Simulation summary

Co6 Ta1 Ti5 [Cmmm]; PBEsol+DMFT; largest lasting moment of a d shell in the paramagnet 0.550 μB; largest instantaneous moment of a d shell 1.624 μB; mass enhancement of the quasiparticles 1.757
As1 In6 P5 [Pmm2], Zn_In (site 4 of 4), 1 of 12 replaced; HSE; calculated widest gap near the Fermi level 1.087 eV; calculated gap between filled and empty levels 0.000 eV
Be1 Cd1 Se2 [I-42d]; GGA-PBEsol; bulk modulus 65 GPa
HfZr2N [C2/m]; HSE; calculated band gap 0.00 eV
(110)-oriented As1 In2 Sb1 surface [I-42d], slab thickness = 11.2 Å; r2SCAN+SOC (remark: doubtful: it includes the strain energy of another functional's geometry); surface energy 0.51 J/m²
rock-salt lead(II) sulfide, Ni_Pb, 1 of 16 replaced; BLYP (remark: doubtful: it includes the strain energy of another functional's geometry); substitution energy 1.81 eV
güggenite (MgCu2O3), F_O (5-fold site), F doping level: 16.7%; r²SCAN; lattice constant a 4.024 Å; lattice constant b 9.746 Å; lattice constant c 3.193 Å; mean distance from the doped site to its 5 nearest neighbours 2.252 Å; change in volume per atom 3.991 %
PTO [C2/c], P_O (site 2 of 3), 1 of 24 replaced; TASK; net spin moment of the cell 1 μB; largest spin moment on one atom 0.357 μB
Fe2Pd3Ni [C2/m], (100) surface, 11.8 Å film; BEEF-vdW; net moment 1.32 μB per atom
Co7 Rh3 [P-6m2]; r²SCAN; density of states within about 0.4 eV of the Fermi level 0.794 states/eV per atom; spin polarisation near the Fermi level -57.08 %; largest spin moment on one atom 2.087 μB
Ag4 Pt3 [R3]; vdW-DF3-opt2; density of states within about 0.4 eV of the Fermi level 0.663 states/eV per atom
(110)-oriented potassium hexabromoosmate surface [C2/m], slab thickness = 5.9 Å; r²SCAN; surface energy 0.08 J/m²